Relaxed structures from a DFT study of the gas-phase ligand exchange Cu(dmap)2 + Al(CH3)3 → Cu(dmap)(CH3) + Al(dmap)(CH3)2; dmap: 1-dimethylamino-2-propoxide

They can include metastable forms and fragments. Learned potentials proposed many of the starting structures.

The products' complex (1 Al, 13 C, 1 Cu, 33 H, 2 N and 2 O atoms, doublet), relaxed in ωB97X-D3(BJ):
52
pbc="F F F"
Cu 0.863 -0.08 0.505
C -1.079 -1.047 -3.171
H -1.083 0.026 -3.42
H -2.112 -1.346 -2.938
H -0.744 -1.615 -4.054
C -0.18 -1.308 -1.967
H -0.208 -2.392 -1.743
O -0.614 -0.577 -0.847
C 1.264 -0.895 -2.249
H 1.709 -1.516 -3.05
H 1.261 0.151 -2.592
N 2.084 -0.957 -1.027
C 2.351 -2.346 -0.631
H 2.954 -2.35 0.286
H 1.409 -2.868 -0.42
H 2.897 -2.888 -1.427
C 3.343 -0.231 -1.207
H 3.132 0.822 -1.441
H 3.945 -0.666 -2.027
H 3.923 -0.271 -0.276
C -2.563 1.22 2.844
H -3.379 1.026 2.131
H -2.62 0.468 3.644
H -2.717 2.216 3.29
C -1.204 1.133 2.156
H -0.428 1.407 2.895
O -0.923 -0.176 1.719
C -1.119 2.108 0.976
H -1.409 3.131 1.289
H -1.841 1.776 0.216
N 0.217 2.117 0.359
C 1.144 2.964 1.108
H 2.152 2.88 0.677
H 0.832 4.028 1.082
H 1.201 2.635 2.152
C 0.144 2.555 -1.033
H -0.256 3.585 -1.123
H 1.151 2.54 -1.477
H -0.501 1.866 -1.595
Al -1.753 -1.163 0.46
C -1.356 -3.061 0.824
H -0.32 -3.207 1.179
H -2.013 -3.452 1.621
H -1.503 -3.721 -0.05
C -3.617 -0.692 0.015
H -3.955 -1.296 -0.847
H -4.318 -0.911 0.839
H -3.765 0.365 -0.266
C 2.211 -0.002 1.933
H 2.633 -1.005 2.111
H 3.038 0.691 1.703
H 1.722 0.328 2.864

The reactants' complex (1 Al, 13 C, 1 Cu, 33 H, 2 N and 2 O atoms, doublet), relaxed in ωB97X-D3(BJ):
52
pbc="F F F"
Cu -0.336 -0.212 -0.441
C -1.727 0.457 -4.16
H -1.296 0.336 -5.168
H -1.692 1.523 -3.882
H -2.782 0.147 -4.193
C -0.978 -0.374 -3.12
H -1.033 -1.439 -3.445
O -1.55 -0.221 -1.857
C 0.501 0.03 -3.076
H 0.567 1.127 -3.01
H 1.053 -0.298 -3.978
N 1.135 -0.51 -1.855
C 1.281 -1.971 -1.908
H 1.708 -2.321 -0.957
H 0.302 -2.445 -2.055
H 1.952 -2.275 -2.733
C 2.439 0.111 -1.594
H 2.323 1.198 -1.524
H 2.827 -0.254 -0.634
H 3.155 -0.129 -2.401
C 1.192 -1.253 3.3
H 1.049 -0.31 3.846
H 2.264 -1.368 3.084
H 0.873 -2.087 3.946
C 0.403 -1.246 1.999
H 0.569 -2.216 1.489
O 0.847 -0.227 1.12
C -1.1 -1.059 2.21
H -1.253 -0.121 2.757
H -1.54 -1.883 2.8
N -1.765 -0.943 0.894
C -2.153 -2.258 0.363
H -1.28 -2.928 0.352
H -2.942 -2.717 0.987
H -2.51 -2.127 -0.666
C -2.926 -0.043 0.92
H -3.721 -0.437 1.58
H -2.611 0.944 1.284
H -3.306 0.061 -0.105
Al 0.943 1.614 1.46
C -0.137 2.163 3.044
H 0.088 3.234 3.211
H -1.231 2.112 2.895
H 0.084 1.659 4.001
C 2.864 2.05 1.642
H 3.476 1.79 0.761
H 3.311 1.523 2.505
H 3.015 3.13 1.824
C 0.05 2.414 -0.159
H 0.623 2.46 -1.1
H -0.983 2.123 -0.429
H -0.044 3.465 0.177
